r²SCAN gives rhombohedral Sc$_3$Pt$_2$ (space group R$\bar{3}$, no. 148) a g(E$_F$) of 1.04 per eV per atom.
r²SCAN gives tetragonal Sr$_2$AuIn$_7$ (space group P$\bar{4}$m2, no. 115) a g(E$_F$) of 0.25 per eV per atom.
r²SCAN predicts that monoclinic Sr$_3$Pd$_2$Al (space group P2$_1$/c, no. 14) has a g(E$_F$) of 0.61 per eV per atom.
r²SCAN predicts that MnZr5N6 (space group C2/m) has a g(E$_F$) of 0.29 per eV per atom.
r²SCAN gives tetragonal Sc$_2$IrPd (space group P4/mmm, no. 123) a g(E$_F$) of 0.40 per eV per atom.
r²SCAN predicts that orthorhombic Y$_3$Mn$_2$Ge$_7$ (space group Cmmm, no. 65) has a g(E$_F$) of 0.43 per eV per atom.
r2SCAN+rVV10 gives tetragonal CaScBi (space group I4/mmm, no. 139) a g(E$_F$) of 0.46 per eV per atom.
r²SCAN predicts that rhombohedral Sr$_2$Ag$_{12}$Ga$_5$ (space group R$\bar{3}$m, no. 166) has a g(E$_F$) of 0.26 per eV per atom.
r²SCAN gives trigonal Ce$_3$Al$_4$Si$_6$ (space group P$\bar{3}$m1, no. 164) a g(E$_F$) of 0.43 per eV per atom.
r²SCAN gives Mg12RuIn6 (space group R-3) a g(E$_F$) of 0.38 per eV per atom.
r²SCAN predicts that hexagonal CsAu$_5$Ga$_9$ (space group P6$_3$/mmc, no. 194) has a g(E$_F$) of 0.34 per eV per atom.
r²SCAN predicts that monoclinic Hf$_2$PdGe$_2$ (space group C2/m, no. 12) has a g(E$_F$) of 0.44 per eV per atom.
r²SCAN gives orthorhombic Y$_6$RuAg$_5$ (space group Cmmm, no. 65) a g(E$_F$) of 0.73 per eV per atom.
r²SCAN gives orthorhombic La$_2$Rh (space group Pnma, no. 62) a g(E$_F$) of 0.80 per eV per atom.
r²SCAN gives trigonal Pu$_2$H$_2$TeSe (space group P$\bar{3}$m1, no. 164) a g(E$_F$) of 0.35 per eV per atom.
r²SCAN predicts that orthorhombic TiCoZn (space group Cmcm, no. 63) has a g(E$_F$) of 0.53 per eV per atom.
r²SCAN gives tetragonal CrMn$_2$SbN (space group P4/mmm, no. 123) a g(E$_F$) of 0.31 per eV per atom.
r²SCAN predicts that orthorhombic CoGa$_3$ (space group Cmcm, no. 63) has a g(E$_F$) of 0.20 per eV per atom.
r²SCAN predicts that orthorhombic V$_2$RuIr (space group Immm, no. 71) has a g(E$_F$) of 0.46 per eV per atom.
r²SCAN gives trigonal BaSrMg$_2$In$_2$ (space group P$\bar{3}$m1, no. 164) a g(E$_F$) of 0.45 per eV per atom.
r²SCAN predicts that rhombohedral CoNi (space group R$\bar{3}$m, no. 166) has a g(E$_F$) of 1.00 per eV per atom.
r2SCAN+rVV10 predicts that lanthanum silver nitride (La3AgN) (space group Pnma) has a g(E$_F$) of 0.62 per eV per atom.
r²SCAN predicts that cubic Ba$_2$ZnTaO$_6$ (space group Fm$\bar{3}$m, no. 225) has a g(E$_F$) of 0.49 per eV per atom.
r²SCAN predicts that tetragonal TiCr$_2$Mn$_3$ (space group P4/mmm, no. 123) has a g(E$_F$) of 0.65 per eV per atom.